Relaxed structures from a DFT study of one Ar atom in amorphous Ga2O3

They can include metastable forms, forms that only their symmetry keeps from distorting, and reference structures, such as a clean host or a free molecule. Many lattices were held, and may come from another functional. Learned potentials proposed many of the starting structures, and made any amorphous part.

A cell of the film with one added Ar (1 Ar, 42 Ga and 63 O atoms), relaxed in r2SCAN+rVV10:
106
Lattice="10.5724 -0.0735 -0.2664 -0.0715 10.5993 0.0797 -0.2648 0.0757 10.5738" pbc="T T T"
O 10.171 0.237 0.231
Ga 7.944 7.08 0.164
Ga 1.088 9.8 0.214
O 2.265 5.377 0.358
O 9.309 5.792 0.412
O 6.689 2.839 0.535
O 8.47 8.777 0.479
O 4.278 7.068 0.57
O 5.073 9.703 0.665
Ga 3.146 1.481 0.921
O 9.32 2.637 0.935
Ga 0.742 6.523 0.901
Ga 6.201 4.553 1.109
O 2.029 2.906 1.174
O 6.685 6.476 1.336
Ga 7.788 1.653 1.501
O 0.734 8.325 1.52
O 2.2 10.543 1.516
Ga 9.517 4.281 1.726
O 4.565 4.133 1.992
Ga 9.405 9.286 2.039
Ga 2.479 4.44 2.233
O 0.569 5.143 2.235
O 4.394 1.353 2.303
Ga 4.344 7.105 2.362
Ga 4.702 10.155 2.389
O 8.535 0.314 2.545
O 7.796 4.594 2.462
O 2.828 6.227 2.812
O 8.93 7.701 3.031
O 3.672 8.744 2.965
Ga 1.84 9.295 3.019
Ga 7.45 6.476 3.077
O 6.911 2.114 3.292
Ga 5.079 2.851 3.308
O 0.152 10.068 3.443
O 6.1 9.798 3.554
O 9.549 3.047 3.691
O 5.703 6.983 3.665
Ga 10.081 1.014 3.751
O 2.334 4.078 4.153
Ga 7.251 0.485 4.253
Ga 7.792 3.786 4.258
O 5.896 4.291 4.328
O 1.241 7.915 4.439
Ga 2.126 6.023 4.498
Ga 10.012 7.029 4.451
O 1.123 1.84 4.602
O 8.242 5.841 4.687
O 2.572 10.242 4.749
Ga 5.676 8.451 4.752
O 4.505 2.109 4.924
Ga 0.563 3.63 4.923
O 0.39 5.539 4.995
O 8.899 0.343 5.074
Ga 2.844 1.408 5.173
Ga 5.031 5.017 5.739
O 3.597 6.196 5.659
Ga 1.382 9.313 5.768
O 6.33 0.473 5.934
O 7.18 8.432 5.897
O 7.6 3.033 5.988
O 9.668 7.92 6.112
O 4.631 8.821 6.205
Ga 5.902 2.23 6.361
Ga 8.009 6.715 6.381
Ga 9.12 9.697 6.514
O -0.009 2.986 6.727
O 6.201 6.073 6.764
O 0.36 10.477 6.839
Ga 3.634 7.508 6.965
O 2.725 1.71 7.062
O 4.896 3.724 7.069
O 1.91 8.171 7.105
O 9.122 5.378 7.185
Ga 6.182 9.594 7.187
Ga 8.928 3.426 7.272
Ga 0.91 1.551 7.526
Ar 1.49 5.33 7.468
O 7.92 9.823 7.939
O 5.723 1.749 8.3
Ga 3.891 2.581 8.329
O 8.791 1.873 8.524
Ga 6.358 5.442 8.474
Ga 0.92 8.228 8.647
O 7.613 4.098 8.705
O 3.954 7.014 8.663
O 5.189 9.521 8.76
O 7.619 6.807 8.935
Ga 9.311 5.581 9.039
O 3.078 3.997 9.16
O -0.27 9.499 9.232
O 1.061 1.834 9.373
Ga 7.136 2.451 9.374
O 10.288 3.965 9.413
O 0.2 6.828 9.573
Ga 8.592 10.08 9.651
Ga 5.378 0.394 9.816
O 2.213 9.031 9.761
O 3.829 1.452 9.918
O 5.365 5.044 9.936
Ga 3.998 8.558 9.95
Ga 9.972 2.058 9.993
Ga 1.491 3.785 10.024
Ga 3.615 5.686 9.957
O 7.199 0.698 10.338

A cell of the film with one added Ar (1 Ar, 42 Ga and 63 O atoms), relaxed in r2SCAN+rVV10:
106
Lattice="10.5724 -0.0735 -0.2664 -0.0715 10.5993 0.0797 -0.2648 0.0757 10.5738" pbc="T T T"
O 10.208 0.232 0.176
Ga 7.927 7.079 0.18
Ga 1.109 9.734 0.228
O 2.265 5.398 0.416
O 9.302 5.798 0.431
O 6.737 2.835 0.518
O 8.459 8.775 0.488
O 4.341 7.068 0.593
O 4.979 9.836 0.648
Ga 3.129 1.496 0.89
Ga 0.693 6.512 0.917
O 9.367 2.618 0.953
O 2.026 2.942 1.115
Ga 6.159 4.512 1.098
O 6.67 6.42 1.315
Ga 7.823 1.626 1.47
O 0.677 8.315 1.526
O 2.192 10.548 1.509
Ga 9.527 4.242 1.801
O 4.556 4.077 1.999
Ga 9.446 9.224 2.035
Ga 2.489 4.431 2.236
O 4.336 1.356 2.325
O 0.553 5.175 2.297
Ga 4.354 7.114 2.389
Ga 4.702 10.18 2.414
O 8.562 0.297 2.535
O 7.764 4.565 2.465
O 2.895 6.186 2.847
O 8.932 7.641 2.997
O 3.69 8.764 2.984
Ga 7.454 6.425 3.052
Ga 1.859 9.303 3.087
O 6.901 2.087 3.281
Ga 5.057 2.814 3.331
O 6.13 9.777 3.544
O 0.151 10.041 3.452
Ga 10.086 1.012 3.699
O 9.544 3.116 3.663
O 5.734 6.972 3.669
O 2.318 4.07 4.141
Ga 7.269 0.477 4.245
Ga 7.762 3.73 4.241
O 5.866 4.262 4.335
O 1.303 7.842 4.336
Ga 10.034 7.013 4.424
O 1.083 1.876 4.539
Ga 2.118 6.019 4.508
O 8.261 5.824 4.677
Ga 5.771 8.43 4.764
O 4.509 2.018 4.949
Ga 0.558 3.674 4.944
O 2.45 10.203 4.861
O 8.909 0.464 5.074
Ga 2.775 1.417 5.163
O 0.429 5.566 5.171
Ga 4.969 4.93 5.748
O 3.526 6.069 5.744
O 9.964 8.298 5.828
Ga 1.169 9.196 5.795
O 6.355 0.369 5.943
O 7.296 8.335 5.918
O 7.568 3.018 5.988
O 4.749 8.679 6.248
Ga 5.905 2.131 6.394
Ga 7.86 6.578 6.353
Ga 9.206 9.87 6.536
O -0.063 3.124 6.711
O 6.115 6.015 6.779
O 2.591 2.168 6.921
O 0.403 10.628 6.918
Ga 3.617 7.436 6.962
O 4.96 3.679 7.109
O 1.86 8.001 7.085
O 9.105 5.476 7.181
Ga 6.272 9.493 7.237
Ga 8.887 3.48 7.26
Ga 0.871 1.725 7.501
Ar 3.217 10.388 7.761
O 8.001 9.839 7.928
O 5.776 1.697 8.295
Ga 3.791 2.777 8.303
O 8.816 1.905 8.496
Ga 6.267 5.432 8.518
O 7.588 4.125 8.684
O 4.03 7.039 8.672
Ga 0.967 8.119 8.679
O 2.846 4.268 8.875
O 5.462 9.417 8.915
O 7.535 6.787 8.966
Ga 9.259 5.585 9.053
O 1.091 1.917 9.349
O -0.231 9.393 9.252
Ga 7.17 2.449 9.351
O 10.231 3.979 9.4
O 0.235 6.71 9.556
Ga 8.626 10.049 9.658
Ga 5.408 0.455 9.789
O 3.871 1.649 9.896
O 5.232 4.917 9.923
Ga 3.551 5.744 9.944
O 2.239 8.862 9.862
Ga 9.997 2.063 9.981
Ga 1.444 3.875 9.977
Ga 4.088 8.553 9.987
O 7.242 0.7 10.34

A cell of the film with one added Ar (1 Ar, 42 Ga and 63 O atoms), relaxed in r2SCAN+rVV10:
106
Lattice="10.5724 -0.0735 -0.2664 -0.0715 10.5993 0.0797 -0.2648 0.0757 10.5738" pbc="T T T"
O 7.434 0.645 -0.129
O 10.208 0.31 0.068
Ga 7.971 7.122 0.219
Ga 0.984 9.728 0.184
O 2.305 5.555 0.338
O 9.324 5.824 0.396
O 6.7 2.866 0.536
O 4.36 7.209 0.532
Ga 2.86 1.822 0.577
O 4.902 9.932 0.603
O 8.368 8.823 0.687
Ga 0.632 6.479 0.811
O 9.318 2.726 0.937
O 1.795 3.21 0.983
Ga 6.141 4.537 1.085
O 2.159 0.195 1.151
O 6.684 6.417 1.297
O 0.832 8.21 1.372
Ga 7.812 1.696 1.54
Ga 9.568 4.24 1.934
O 4.498 4.299 1.896
Ga 3.769 10.418 1.927
Ga 2.501 4.608 2.075
O 3.977 1.655 2.187
O 0.576 5.247 2.306
Ga 4.369 7.224 2.342
O 8.886 0.502 2.529
O 7.727 4.54 2.475
Ga 8.912 9.17 2.481
O 3.386 8.809 2.701
O 2.871 6.33 2.849
O 9.108 7.331 2.924
Ga 7.47 6.349 3.047
Ga 1.585 8.617 3.015
O 6.95 1.955 3.304
Ga 4.446 3.086 3.413
O 0.113 9.69 3.489
O 5.748 7.027 3.642
Ga 10.362 0.731 3.718
O 9.487 3.241 3.698
O 7.313 9.343 3.656
O 2.739 3.978 3.9
Ar 4.895 10.4 4.042
Ga 7.626 3.574 4.174
Ga 7.56 0.481 4.299
O 5.787 4.22 4.286
O 1.151 1.91 4.535
Ga 2.261 5.804 4.525
Ga 10.06 6.766 4.523
O 1.301 7.579 4.511
O 8.261 5.866 4.745
Ga 6.242 8.338 4.817
O 2.361 10.145 5.033
O 4.423 2.076 5.055
Ga 0.336 3.499 5.124
O 9.182 0.386 5.173
O 0.592 5.307 5.202
Ga 2.777 1.288 5.335
Ga 5.046 4.939 5.765
O 3.596 6.057 5.777
O 6.54 0.411 5.933
O 10.022 8.143 5.912
Ga 1.159 9.089 5.884
O 7.565 3.043 5.992
O 4.956 8.662 6.146
O 7.495 8.327 6.222
Ga 5.922 2.133 6.404
Ga 7.945 6.53 6.465
Ga 9.167 9.702 6.67
O 6.173 6.019 6.778
O -0.05 2.925 6.852
Ga 3.734 7.522 6.903
O 2.646 1.814 7.123
O 4.955 3.69 7.111
O 1.981 8.003 7.145
O 9.182 5.388 7.168
O 0.405 10.406 7.203
Ga 8.879 3.424 7.324
Ga 6.251 9.608 7.286
Ga 0.89 1.513 7.673
O 7.931 9.94 8.066
O 5.868 1.727 8.287
Ga 3.751 2.864 8.261
Ga 6.248 5.505 8.545
O 8.792 1.938 8.572
O 4.169 7.118 8.623
Ga 0.918 8.125 8.647
O 7.564 4.188 8.704
O 5.108 9.69 8.727
O 2.813 4.405 8.751
Ga 9.203 5.593 9.039
O 7.553 6.84 8.978
O 10.116 9.044 9.131
O 10.166 3.99 9.308
O 1.142 1.996 9.439
Ga 7.175 2.503 9.41
O 0.3 6.583 9.422
O 2.172 9.062 9.694
Ga 5.336 0.59 9.78
O 3.878 1.84 9.83
Ga 1.364 4.151 9.809
Ga 8.522 10.086 9.813
O 5.201 4.934 9.899
Ga 3.6 5.86 9.893
Ga 3.983 8.684 9.888
Ga 10.015 2.155 10.035

A cell of the film (42 Ga and 63 O atoms), relaxed in r2SCAN+rVV10:
105
Lattice="10.5724 -0.0735 -0.2664 -0.0715 10.5993 0.0797 -0.2648 0.0757 10.5738" pbc="T T T"
O 10.159 0.224 0.206
Ga 7.941 7.08 0.163
Ga 1.07 9.783 0.192
O 2.294 5.365 0.386
O 9.338 5.822 0.394
O 6.733 2.867 0.54
O 4.281 7.099 0.547
O 8.431 8.78 0.512
O 5 9.792 0.63
Ga 3.123 1.495 0.917
Ga 0.76 6.522 0.889
O 9.361 2.624 0.973
O 2.018 2.934 1.125
Ga 6.155 4.548 1.074
O 6.685 6.418 1.313
Ga 7.806 1.655 1.507
O 0.747 8.317 1.502
O 2.185 10.546 1.488
Ga 9.534 4.303 1.689
O 4.562 4.119 1.999
Ga 9.389 9.275 2.068
Ga 2.478 4.436 2.229
O 4.35 1.364 2.327
O 0.566 5.184 2.271
Ga 4.342 7.107 2.346
Ga 4.689 10.174 2.384
O 7.846 4.587 2.481
O 8.532 0.307 2.56
O 2.859 6.21 2.846
O 3.668 8.749 2.941
O 8.943 7.673 3.038
Ga 1.834 9.284 3.007
Ga 7.464 6.439 3.076
O 6.916 2.107 3.293
Ga 5.087 2.85 3.316
O 0.158 10.08 3.43
O 6.091 9.802 3.54
O 5.717 6.984 3.642
Ga 10.099 1.019 3.784
O 9.581 3.013 3.758
O 2.314 4.05 4.129
Ga 7.266 0.473 4.248
Ga 7.827 3.761 4.262
O 5.929 4.295 4.321
O 1.226 7.896 4.414
Ga 2.137 5.982 4.526
Ga 10.026 6.976 4.482
O 1.135 1.813 4.698
O 8.276 5.837 4.699
Ga 5.689 8.448 4.739
O 2.57 10.214 4.762
O 4.517 2.13 4.944
Ga 0.589 3.624 4.998
O 8.909 0.326 5.091
Ga 2.877 1.377 5.19
O 0.458 5.53 5.185
Ga 5.062 5.013 5.731
O 3.569 6.108 5.723
Ga 1.368 9.277 5.767
O 6.324 0.462 5.92
O 7.176 8.434 5.898
O 7.626 3.025 6.002
O 9.662 7.921 6.122
O 4.621 8.788 6.187
Ga 5.927 2.218 6.376
Ga 8.015 6.717 6.391
Ga 9.121 9.694 6.544
O 0.054 3.028 6.805
O 6.213 6.077 6.761
O 0.38 10.443 6.886
Ga 3.616 7.481 6.951
O 2.765 1.69 7.078
O 4.951 3.741 7.079
O 1.864 8.059 7.065
O 9.138 5.381 7.188
Ga 6.16 9.589 7.181
Ga 8.953 3.434 7.288
Ga 0.948 1.542 7.529
O 7.895 9.831 7.948
O 5.735 1.772 8.3
Ga 3.863 2.699 8.302
O 8.798 1.88 8.532
Ga 6.331 5.426 8.473
Ga 0.898 8.192 8.616
O 7.614 4.116 8.721
O 3.979 7.066 8.654
O 5.149 9.582 8.742
O 2.876 4.188 8.851
O 7.591 6.801 8.942
Ga 9.323 5.582 9.029
O 10.239 9.322 8.991
O 1.072 1.828 9.378
Ga 7.154 2.457 9.372
O 10.263 3.96 9.44
O 0.296 6.731 9.526
O 2.19 9.058 9.702
Ga 8.554 10.071 9.667
Ga 5.342 0.471 9.784
O 3.853 1.64 9.933
O 5.262 4.967 9.888
Ga 3.56 5.733 9.892
Ga 3.979 8.605 9.934
Ga 9.986 2.052 10.002
Ga 1.479 3.818 9.962
O 7.18 0.71 10.349

A cell of the film (42 Ga and 63 O atoms), relaxed in r2SCAN+rVV10:
105
Lattice="10.5724 -0.0735 -0.2664 -0.0715 10.5993 0.0797 -0.2648 0.0757 10.5738" pbc="T T T"
O 10.17 0.25 0.241
Ga 7.968 7.084 0.182
Ga 1.09 9.818 0.236
O 2.266 5.425 0.312
O 9.356 5.811 0.414
O 6.765 2.876 0.517
O 4.332 7.116 0.534
O 8.455 8.784 0.495
O 4.981 9.849 0.689
Ga 3.086 1.529 0.928
Ga 0.731 6.549 0.901
O 9.368 2.642 0.998
O 1.993 2.987 1.064
Ga 6.166 4.534 1.063
O 6.702 6.404 1.302
Ga 7.802 1.647 1.523
O 0.732 8.342 1.519
O 2.172 10.575 1.55
Ga 9.554 4.303 1.739
O 4.551 4.199 1.884
Ga 2.548 4.519 2.074
Ga 9.438 9.251 2.051
O 0.6 5.188 2.293
Ga 4.394 7.167 2.335
O 4.272 1.465 2.377
Ga 4.671 10.28 2.444
O 8.595 0.285 2.535
O 7.835 4.575 2.5
O 2.863 6.295 2.744
O 8.993 7.609 2.946
O 3.708 8.795 2.98
Ga 7.493 6.426 3.055
Ga 1.857 9.236 3.07
O 6.923 2.06 3.26
Ga 4.565 3.075 3.461
O 6.111 9.816 3.544
O 0.169 10.009 3.516
O 5.762 6.992 3.646
Ga 10.115 0.999 3.742
O 9.534 2.985 3.752
O 2.813 3.985 3.914
Ga 7.272 0.497 4.238
Ga 7.686 3.59 4.172
O 5.83 4.252 4.316
O 1.285 7.745 4.347
Ga 2.248 5.916 4.43
Ga 10.083 6.888 4.386
O 1.166 1.903 4.633
O 8.362 5.871 4.675
Ga 5.776 8.455 4.747
O 2.432 10.106 4.881
O 4.49 1.955 4.996
O 8.913 0.398 5.079
Ga 0.42 3.552 5.112
O 0.597 5.382 5.098
Ga 2.821 1.249 5.285
O 3.577 6.128 5.714
Ga 5.031 4.995 5.759
Ga 1.102 9.136 5.765
O 9.916 8.139 5.858
O 7.301 8.39 5.91
O 6.396 0.418 5.958
O 7.57 3.037 5.988
O 4.73 8.759 6.213
Ga 7.963 6.639 6.337
Ga 5.886 2.161 6.373
Ga 9.091 9.741 6.503
O 6.204 6.047 6.759
O -0.018 3.001 6.865
Ga 3.599 7.523 6.929
O 0.327 10.498 6.924
O 2.705 1.688 7.129
O 4.906 3.694 7.055
O 1.866 8.078 7.098
O 9.153 5.443 7.161
Ga 6.194 9.574 7.236
Ga 8.882 3.437 7.303
Ga 0.9 1.514 7.602
O 7.929 9.784 7.965
O 5.721 1.761 8.309
Ga 3.842 2.697 8.314
Ga 6.332 5.453 8.493
O 8.786 1.866 8.562
O 4.004 7.09 8.632
O 7.598 4.109 8.665
Ga 0.944 8.241 8.663
O 2.872 4.214 8.824
O 5.177 9.595 8.79
Ga 9.326 5.624 9.017
O 7.605 6.79 8.961
O -0.284 9.452 9.294
O 1.057 1.859 9.417
Ga 7.142 2.454 9.37
O 10.235 3.987 9.383
O 0.26 6.792 9.537
Ga 8.585 10.098 9.68
Ga 5.337 0.495 9.828
O 2.225 9.082 9.757
Ga 1.454 3.852 9.903
O 5.26 4.959 9.868
Ga 3.574 5.76 9.866
O 3.838 1.657 9.95
Ga 9.977 2.083 10.036
Ga 4.012 8.631 9.958
O 7.182 0.706 10.366

A cell of the film with one added Ar (1 Ar, 42 Ga and 63 O atoms), relaxed in r2SCAN+rVV10:
106
Lattice="10.8841 0.0371 -0.0836 0.0385 10.5013 -0.0126 -0.0799 -0.0118 10.5327" pbc="T T T"
Ga 10.901 5.43 -0.085
O 3.392 4.229 0.128
O 4.14 7.1 0.132
Ga 5.649 0.501 0.35
O 5.338 2.39 0.343
O 9.135 5.02 0.375
Ga 0.368 1.992 0.548
O 6.313 5.342 0.582
O 0.768 0.149 0.807
Ga 5.875 7.335 0.963
Ga 2.481 7.55 1.045
O 2.156 2.284 1.096
Ga 10.485 9.307 1.086
O 5.583 9.301 1.238
O 7.236 0.608 1.383
Ga 8.657 1.661 1.531
Ga 6.045 3.727 1.48
Ga 2.472 0.403 1.667
Ga 2.532 4.231 1.811
O 0.523 4.76 1.797
O 0.514 7.781 1.841
O 7.84 3.288 1.967
O 7.647 7.729 1.975
Ga 9.465 4.296 2.102
O 10.318 2.438 2.188
O 2.813 9.008 2.251
Ga 7.36 9.533 2.315
O 4.107 0.751 2.527
O 4.523 4.019 2.538
O 2.696 6.003 2.535
O 9.348 10.067 2.501
O 5.116 7.343 2.81
Ga 0.571 6.267 2.977
Ga 4.639 9.242 2.989
O 9.523 5.778 3.228
O 1.465 0.509 3.405
Ga 7.859 6.658 3.447
O 2.416 3.186 3.535
Ga 4.604 5.725 3.471
Ga 4.128 2.304 3.565
O 6.627 5.251 3.602
O 6.06 2.34 3.821
O 6.237 9.866 3.804
Ga 0.633 2.133 3.884
Ga 1.907 9.3 3.985
Ga 9.912 10.07 4.285
O 0.365 3.852 4.553
O 0.251 8.664 4.584
Ga 6.95 3.71 4.678
O 1.284 6.221 4.728
O 3.539 8.982 4.752
O 10.449 1.188 5.02
O 8.709 3.23 4.957
Ga 2.159 4.505 4.976
O 8.067 7.571 5.04
Ga 5.914 0.849 5.055
O 4.014 5.087 5.186
O 4.099 1.502 5.287
O 8.392 10.303 5.302
Ga 10.01 4.29 5.708
Ga 0.207 7.209 5.885
Ga 8.789 1.543 5.966
O 6.709 4.722 6.249
O 9.712 6.022 6.206
Ga 7.341 8.963 6.18
O 6.921 1.949 6.254
O 2.236 3.377 6.436
O 5.825 10.042 6.392
Ga 7.771 6.26 6.527
Ga 4.121 9.377 6.451
Ga 4.932 4.697 6.819
O 6.298 7.439 6.782
Ga 3.354 1.963 6.991
O 1.034 8.059 7.191
O 10.44 3.539 7.348
O 3.093 0.151 7.401
O 4.856 2.976 7.665
O 8.874 1.373 7.83
O 8.369 9.019 7.817
Ga 6.51 2.16 8.07
Ga 1.333 3.761 8.1
O 4.089 8.445 8.085
Ar 0.399 0.159 8.175
O 1.98 5.519 8.165
O 4.82 5.67 8.38
O 8.023 6.08 8.392
Ga 5.557 7.404 8.458
O 2.419 2.353 8.709
Ga 9.417 2.885 8.825
Ga 1.119 7.262 8.806
O 7.61 3.409 8.983
Ga 3.064 9.718 9.037
Ga 8.404 10.511 9.031
O 6.563 0.62 9.187
Ga 8.602 7.73 9.189
O 10.3 6.912 9.392
Ga 3.347 5.671 9.58
O 0.157 3.519 9.845
Ga 7.508 5.063 9.827
O 6.715 7.731 9.846
O 1.887 8.627 9.899
Ga 3.458 2.413 10.223
O 9.375 1.593 10.34
O 9.109 9.263 10.286
O 3.643 0.396 10.358
O 1.636 6.192 10.483

A cell of the film with one added Ar (1 Ar, 42 Ga and 63 O atoms), relaxed in r2SCAN+rVV10:
106
Lattice="10.8841 0.0371 -0.0836 0.0385 10.5013 -0.0126 -0.0799 -0.0118 10.5327" pbc="T T T"
O 5.508 2.471 0.014
O 9.591 5.081 0.041
O 3.316 4.293 0.105
O 6.475 5.346 0.197
O 1.944 6.944 0.194
O 8.672 9.363 0.214
Ga 5.811 0.508 0.276
Ga 6.023 7.206 0.751
O 2.183 2.001 0.994
O 5.757 9.28 1.057
Ga 6.183 3.803 1.167
O 0.678 10.367 1.221
Ga 10.427 8.935 1.263
Ga 8.674 1.723 1.427
Ga 3.179 7.347 1.497
O 7.198 0.734 1.622
O 7.966 3.448 1.559
O 0.712 4.876 1.628
Ga 9.737 4.255 1.742
O 7.668 7.381 1.712
Ga 2.497 4.166 1.763
Ga 7.561 9.345 1.91
Ga 2.417 0.415 2
O 10.254 2.441 2.151
O 3.047 9.078 2.245
O 4.775 3.958 2.35
O 4.97 7.206 2.481
O 4.222 0.796 2.592
O 0.709 7.905 2.563
O 2.806 5.866 2.683
Ga 4.846 9.414 2.734
O 9.27 9.371 2.704
O 9.654 5.591 3.077
Ga 0.678 6.141 3.095
Ga 8.026 6.502 3.276
O 2.566 3.24 3.385
Ga 4.732 5.609 3.404
Ga 4.295 2.442 3.481
O 6.691 5.23 3.578
O 6.474 9.328 3.556
O 1.483 0.427 3.663
Ga 0.217 1.81 3.813
Ga 1.55 9.028 3.922
O 6.156 2.333 4.059
O 9.741 0.923 4.547
Ga 9.462 9.569 4.514
O 0.478 3.407 4.71
Ga 6.99 3.828 4.778
Ga 2.222 4.307 4.946
O 1.21 5.941 4.877
O 8.031 7.45 4.858
O 2.98 8.526 4.916
O 4.122 4.971 5.065
O 0.078 8.611 5.079
O 8.638 3.189 5.193
O 3.953 1.935 5.293
Ga 5.623 1.151 5.443
Ga 6.761 8.796 5.359
Ga 10.076 4.199 5.69
O 8.135 10.002 5.711
O 5.327 9.908 5.76
Ga 8.577 1.361 5.988
O 9.683 5.958 6.075
Ga 0.295 7.057 6.105
O 6.698 4.873 6.339
Ga 3.669 9.336 6.334
Ar 0.767 0.761 6.61
O 6.837 1.814 6.613
Ga 7.849 6.393 6.56
O 2.397 3.817 6.718
Ga 4.863 4.798 6.796
O 6.356 7.59 6.795
Ga 3.366 2.229 7.052
O 3.333 0.396 7.287
O 10.469 3.633 7.378
O 1.076 7.746 7.559
O 9.15 1.237 7.751
O 4.889 3.155 7.758
O 4.357 5.923 8.142
O 3.838 8.623 8.088
O 9.291 9.084 8.239
Ga 1.255 3.646 8.302
Ga 6.413 2.287 8.382
O 8.394 6.307 8.407
Ga 5.305 7.545 8.37
O 2.499 2.294 8.743
Ga 9.533 2.743 8.742
Ga 0.21 8.708 8.773
O 1.348 5.347 8.931
Ga 3.045 10.125 8.919
O 7.793 3.405 8.952
Ga 8.496 0.081 9.131
O 6.683 0.578 9.161
O 1.207 10.2 9.259
Ga 8.491 7.888 9.473
Ga 3.079 5.893 9.585
O 6.63 7.842 9.599
Ga 7.882 5.089 9.681
O 0.229 2.885 9.779
O 10.357 7.678 10.212
O 3.889 0.447 10.285
O 9.37 1.302 10.299
Ga 3.518 2.417 10.267
Ga 0.325 5.896 10.409
Ga 0.536 1.214 10.5
O 4.257 7.123 10.478

A cell of the film with one added Ar (1 Ar, 42 Ga and 63 O atoms), relaxed in r2SCAN+rVV10:
106
Lattice="10.8841 0.0371 -0.0836 0.0385 10.5013 -0.0126 -0.0799 -0.0118 10.5327" pbc="T T T"
O 3.361 4.203 0.113
O 4.02 7.033 0.108
O 9.872 7.24 0.227
Ga 5.83 0.507 0.324
O 5.428 2.402 0.329
O 6.401 5.37 0.252
O 8.545 9.402 0.281
Ga 5.809 7.262 0.846
O 2.145 1.874 0.931
O 5.669 9.293 1.223
Ga 6.147 3.828 1.271
Ga 2.599 7.537 1.266
Ga 10.266 8.821 1.302
O 0.482 10.285 1.251
Ga 8.653 1.741 1.463
O 0.69 4.91 1.489
O 7.948 3.472 1.564
O 7.211 0.723 1.697
Ga 9.726 4.245 1.653
Ga 2.588 4.331 1.769
O 7.472 7.426 1.788
Ga 2.388 0.449 2.039
Ga 7.468 9.366 1.998
O 2.937 9.133 2.11
O 10.24 2.474 2.172
O 4.689 4.15 2.399
O 2.633 6.078 2.495
O 0.735 7.905 2.544
O 4.158 0.785 2.651
O 5.002 7.312 2.713
O 9.159 9.138 2.811
Ga 4.676 9.26 2.922
O 9.652 5.605 2.977
Ga 0.649 6.126 3.053
O 2.533 3.324 3.341
Ga 8.028 6.508 3.257
Ga 4.265 2.49 3.43
Ga 4.874 5.696 3.519
O 6.758 5.183 3.596
O 1.436 0.441 3.673
Ga 0.166 1.815 3.822
O 6.17 2.38 3.805
O 6.311 9.72 3.825
Ga 1.614 9.046 3.864
O 9.678 0.85 4.454
O 3.312 8.816 4.621
Ga 9.528 9.477 4.558
O 0.514 3.345 4.799
Ga 7.045 3.704 4.761
O 1.209 5.92 4.844
O 7.99 7.457 4.845
Ga 5.745 0.916 5.002
Ga 2.221 4.298 4.966
O 8.736 3.158 5.147
O 4.11 5.04 5.092
O 0.222 8.604 5.075
O 4.093 1.856 5.21
Ga 6.824 8.835 5.498
Ga 10.103 4.183 5.744
O 8.332 9.859 5.898
Ga 8.651 1.296 5.973
O 9.667 5.96 6.037
Ga 0.294 7.026 6.097
O 6.865 1.79 6.243
O 5.515 9.988 6.189
O 6.74 4.804 6.291
Ga 3.8 9.362 6.276
Ga 7.845 6.338 6.542
Ar 0.562 0.77 6.713
O 2.487 3.763 6.71
Ga 4.926 4.711 6.781
O 6.335 7.501 6.755
Ga 3.498 2.142 6.969
O 3.102 0.336 7.129
O 10.492 3.732 7.457
O 1.1 7.626 7.549
O 5.02 3.046 7.676
O 8.973 1.33 7.806
O 3.827 8.584 8.019
Ga 6.598 2.111 8.072
O 4.48 5.851 8.169
Ga 1.334 3.554 8.302
Ga 5.326 7.556 8.297
O 8.257 6.33 8.432
O 9.528 8.999 8.559
O 2.677 2.276 8.691
O 7.697 3.399 8.839
Ga 3.08 10.154 8.828
Ga 9.518 2.85 8.856
Ga 0.483 8.55 8.954
O 1.449 5.262 9.067
Ga 8.556 0.059 9.213
O 6.712 0.575 9.171
O 1.29 10.184 9.283
Ga 3.218 5.694 9.529
Ga 8.389 7.846 9.63
O 0.339 2.679 9.651
Ga 7.748 5.037 9.654
O 6.466 7.852 9.681
O 3.981 0.386 10.181
O 9.335 1.371 10.329
Ga 3.537 2.308 10.307
O 9.504 4.655 10.302
Ga 0.173 5.853 10.344
O 1.328 7.48 10.361
Ga 0.518 1.081 10.498
